DFT results

Si2CGe [P3m1], Sb_Ge, substitution level 1/9 / PET-OMAD-S (machine-learned potential) / ΔE_sub: 1.44 eV
MoN [P63/mmc], neutral Vac_N, biaxially strained by -0.8% in the (0001) plane, supercell of 32 atoms, molybdenum-rich / PBEsol / formation enthalpy: 0.49 eV
rock salt LaSb(110), film thickness 9.1 Å / r²SCAN (remark: doubtful: it includes the strain energy of another functional's geometry) / surface energy σ: 1.00 J/m^2
FeLaO3 [R-3c] / WC / D(E) averaged from about 0.4 eV below to about 0.4 eV above EF: 0.534 states/eV per atom / degree of spin polarisation around EF: -61.19 % / maximum atom-resolved spin moment: 2.524 Bohr magnetons [measured: FeLaO3 (Pnma): ordered moment 4.6 μB (for Fe)]
SnMg3, slab model of the (0001) surface, thickness: approx. 10 Å / PBEsol / lattice parameter a: 6.287 Å / mean nearest-neighbor separation: 3.100 Å / thickness t measured between outermost atomic centres: 7.808 Å
InAlSb2 [R3m], neutral Sb vacancy (next to 3 Al and 1 In), 28-atom cell / PBEsol (remark: doubtful: the moment doesn't fit the electron count, so bands are partly filled on this k-mesh) / calculated gap between the highest occupied and lowest unoccupied levels: 0.000 eV
ZrN [P63/mmc], neutral Vac_Zr, supercell of 36 atoms / PBE / D(E) averaged from about 0.4 eV below to about 0.4 eV above EF: 0.286 states/eV per atom
ZnGeN2(11-20) [R3m], film thickness 8.1 Å / LDA (remark: doubtful: it includes the strain energy of another functional's geometry) / surface energy σ: 1.63 J/m^2
TaNbC [Cm], P substituting for C (site 2 of 2), 11.1% P / SCAN / D(E) averaged from about 0.4 eV below to about 0.4 eV above EF: 0.376 states/eV per atom
wurtzite Si0.5Ge0.5, In_Si, dopant: In, 12.5% / optB88-vdW / calculated gap between the highest occupied and lowest unoccupied levels: 0.000 eV
ordered In0.5Ga0.5N(11-20) [P3m1], film thickness 8.4 Å / PBE+D3(BJ) / electron affinity χ: 4.60 eV
BN [P-6m2], 2D sheet, 2 monolayers / LDA / hole effective mass mh* harmonically averaged over directions: 1.237 m_0
Hf2Ti3N5 [I4/mmm] / r²SCAN / D(E) averaged from about 0.4 eV below to about 0.4 eV above EF: 0.385 states/eV per atom
TlAuI4 [P21/c], 2D sheet, 1L / rev-vdW-DF2 / electron affinity χ: 5.41 eV
ordered Cs2.5K0.5TeH [I4/mmm] / PBEsol (remark: doubtful: the cell and its end members may not have kept one structure) / mixing enthalpy with respect to Pm-3m K3TeH and Pm-3m Cs3TeH: 10.08 meV per atom
Co2MoTi2Si3 [Cmcm] / PBEsol (remark: doubtful: it includes the strain energy of another functional's geometry) / formation energy from the elements: -0.76 eV per atom